Computed values

Calculations on AlTaO4 (space group Cmmm) with MACE-MPA-0 (machine-learned potential) yield a lowest zone-center optical phonon frequency (negative if imaginary) of 125.0 cm^-1.

Calculations on CsClF₆ (space group #148) with PBE0-1/3 yield a lowest zone-center optical phonon frequency (negative if imaginary) of -72.90 cm^-1.

With HSE, we obtain for niobium indium carbide (Nb₂InC) (space group #160) a lowest zone-center optical phonon frequency (negative if imaginary) of 88.58 cm^-1.

Calculations on SnCu₃ (space group #194) (+2% (0001) biaxial strain, out-of-plane dimension fixed) with r²SCAN yield a lowest zone-center optical phonon frequency (negative if imaginary) of 79.19 cm^-1.

With r²SCAN, we obtain for CuAu₃ (space group #139) ((100) biaxial strain, ε = -2.4%) a lowest zone-center optical phonon frequency (negative if imaginary) of 80.59 cm^-1.

With r²SCAN, we obtain for In4AlP4Sb (space group Imm2) (+1.5% uniaxial strain along [010]) a lowest zone-center optical phonon frequency (negative if imaginary) of 39.79 cm^-1.

Calculations on In₂AgPSe₂ (space group #119) with r²SCAN yield a lowest zone-center optical phonon frequency (negative if imaginary) of 29.94 cm^-1.

With rVV10, we obtain for Sn2S3Te (space group P3m1) (on the lattice of Zr2S3Te) a lowest zone-center optical phonon frequency (negative if imaginary) of 27.41 cm^-1.

With GGA-PBEsol, we obtain for Cs2K3NaH4F2 (space group C2) (+1% biaxial strain in the (001) plane) a lowest zone-center optical phonon frequency (negative if imaginary) of -53.01 cm^-1, an average high-frequency dielectric constant of 2.702 and a long-wavelength index of refraction (isotropic average) of 1.644.

With r²SCAN, we obtain for Ti2Co (space group I4/mmm) (at 8 GPa) a lowest zone-center optical phonon frequency (negative if imaginary) of 225.1 cm^-1.

Calculations on SrZrPd2 (space group P4/mmm) (-1.5% biaxial strain in the (001) plane) with HSE yield a lowest zone-center optical phonon frequency (negative if imaginary) of 63.20 cm^-1.

With SevenNet-0 (machine-learned potential), we obtain for Ca3Ta2O8 (space group R-3m) a lowest zone-center optical phonon frequency (negative if imaginary) of -78.89 cm^-1.

With PET-OMat-S (machine-learned potential), we obtain for CuLi₄Si (space group #123) a lowest zone-center optical phonon frequency (negative if imaginary) of 96.90 cm^-1.

Calculations on HfSnPt2Se8 (space group P2/m) with rVV10 yield a lowest zone-center optical phonon frequency (negative if imaginary) of -61.74 cm^-1.

Calculations on CaPdF5 (space group C2/c) with SevenNet-0 (machine-learned potential) yield a lowest zone-center optical phonon frequency (negative if imaginary) of -211.6 cm^-1.

Calculations on KGaPo2 (space group I4/mcm) with r²SCAN yield a lowest zone-center optical phonon frequency (negative if imaginary) of 44.83 cm^-1.

With PET-OMAD-S (machine-learned potential), we obtain for dihafnium silicide (Hf₂Si) (space group #140) a lowest zone-center optical phonon frequency (negative if imaginary) of 98.45 cm^-1.

Calculations on Al₅PSb₄ (space group #82) ((001) biaxial strain, ε = -2.4%) with GGA-PBEsol yield a lowest zone-center optical phonon frequency (negative if imaginary) of 77.33 cm^-1, a lattice thermal conductivity at 300 K, averaged over x, y and z of 21.86 W m-1 K-1, a κph(300 K) perpendicular to the c axis of 21.20 W m-1 K-1, a κL,c(300 K) of 23.19 W m-1 K-1 and a direction-averaged lattice contribution to the thermal conductivity at 300 K with every element isotopically pure of 22.11 W m-1 K-1.

Calculations on V₂WC₃ (space group #38) with PET-OMat-S (machine-learned potential) yield a lowest zone-center optical phonon frequency (negative if imaginary) of 160.1 cm^-1.

Calculations on HgCdSTe (space group #8) (sheared by +1.2% between the [010] and [001] axes) with PET-OMAD-S (machine-learned potential) yield a lowest zone-center optical phonon frequency (negative if imaginary) of 19.16 cm^-1.

Calculations on Al₂CaSb₂ (space group #166) with GGA-PBEsol yield a lowest zone-center optical phonon frequency (negative if imaginary) of 66.17 cm^-1.

With GGA-PBEsol, we obtain for AgMn2GaTe4 (space group I-42m) a lowest zone-center optical phonon frequency (negative if imaginary) of 34.56 cm^-1.

Calculations on B₆AlP₅As₂ (space group #160) with PET-OMat-S (machine-learned potential) yield a lowest zone-center optical phonon frequency (negative if imaginary) of 63.44 cm^-1.

With GGA-PBEsol, we obtain for Pt2GeSi (space group Cm) a lowest zone-center optical phonon frequency (negative if imaginary) of 88.77 cm^-1, an electron-phonon coupling parameter of 0.464 and an electron mean free path at 300 K of 11.91 nm.